Hg on Ga's site in InGaZnO4 (P2/m) (Ga and Zn ordered in rows, charge 0, spin 1/2, about Cs symmetry) was studied in DD-PBE0 on HSE06 geometries, where its net spin magnetization summed over all Ga sites equals -0.01 electrons, its net spin magnetization summed over all Hg sites equals 0.19 electrons, its net spin magnetization summed over all In sites equals 0.00 electrons, its net spin magnetization summed over all O sites equals 0.81 electrons and its net spin magnetization summed over all Zn sites equals 0.00 electrons.